Computed values

compound  system  theory  remark  result
C₂H₅-precovered Ru(0001) (4.9 C₂H₅ per nm²) with adsorbed CH₃CH₂OH  A = 1.02 nm²  optB88-vdW//rev-vdW-DF2  the same calculation in rev-vdW-DF2 missed its lab check on clean surfaces; the layer has a lower arrangement that the search missed; the search may have missed a lower arrangement of the layer  adsorption energy E_ads (negative = bound) -0.70 eV; change in adsorption energy relative to the clean surface (positive = weaker binding) 0.18 eV
Ru(EtCp)2 adsorbed on bare Ti(0001)  coverage 0.84 per nm², intact  vdW-DF2  the same calculation in r2SCAN+rVV10 missed its lab check; partly dissociated, with a bond stretched by over 18%; at best metastable, as a reacted form is lower in r2SCAN+rVV10  adsorption energy (negative if bound) -3.16 eV
adsorbed CO on fluorinated monoclinic-phase ZrO₂(001) with a bridging F density of 7.5 nm⁻²  intact molecule, surface coverage 0.93 nm^-2  r2SCAN+rVV10  not checked against measurements  adsorption energy (negative if bound) -0.57 eV
Pt(111) with adsorbed SiHF₃  -  rev-vdW-DF2  this method missed its lab check; some starts fell apart, so it may be short-lived  adsorption energy E_ads (negative = bound) -0.22 eV; formation energy relative to HF(g), SiH₄(g) and H₂(g) -4.13 eV